{"compound": "ZrTi3Si4", "space_group": "P2_1/m", "system": "under uniaxial strain of +2.25% in the [010] direction", "method": "WC", "remark": "doubtful: the average over energy may be far from the value at the Fermi level itself, and can even change the other way", "density of states within about 0.4 eV of the Fermi level [states/eV per atom]": 0.404}
{"compound": "ZrTiN2", "space_group": "C2/m", "method": "DFT-PBEsol", "density of states within about 0.4 eV of the Fermi level [states/eV per atom]": 0.379}
{"compound": "Nb2W2SSe7", "space_group": "P3m1", "method": "r2SCAN+D3(BJ)", "density of states within about 0.4 eV of the Fermi level [states/eV per atom]": 0.361}
{"compound": "ZrNbRu2Si2", "space_group": "Pm", "system": "at 8 GPa", "method": "DFT-PBEsol", "density of states within about 0.4 eV of the Fermi level [states/eV per atom]": 0.609}
{"compound": "Zr4O7Te", "space_group": "Pmm2", "system": "under uniaxial strain of +1.2% in the [010] direction", "method": "DFT-PBEsol", "density of states within about 0.4 eV of the Fermi level [states/eV per atom]": 0.070, "energy relative to the unstrained cell [meV/atom]": 1.212, "uniaxial stress, positive in tension [GPa]": 1.953}
{"compound": "SiSb2", "space_group": "Pa-3", "method": "rSCAN", "density of states within about 0.4 eV of the Fermi level [states/eV per atom]": 0.387}
{"compound": "TiMoN2", "space_group": "P-6", "system": "+1.6% biaxial strain parallel to (0001), zero out-of-plane strain", "method": "DFT-r2SCAN", "density of states within about 0.4 eV of the Fermi level [states/eV per atom]": 0.293, "energy relative to the unstrained cell [meV/atom]": 11.05, "mean in-plane stress, positive in tension [GPa]": 10.61}
{"compound": "ZrI5", "space_group": "Cmcm", "method": "DFT (LDA)", "density of states within about 0.4 eV of the Fermi level [states/eV per atom]": 0.528}